ruthenium metal (P63/mmc), Sb on Ru's site at the top of the slip by 1/3[-12-10] on (10-10)
functional: r²SCAN
Bader charge of Sb (on the site nearest the fault plane): 0.39 e
distance from Sb to its nearest atom (on the site nearest the fault plane): 2.574 Å
Bader charge of Sb (far from the fault): 0.42 e
distance from Sb to its nearest atom (far from the fault): 2.706 Å
relaxation volume (far from the fault): 6.0 Å³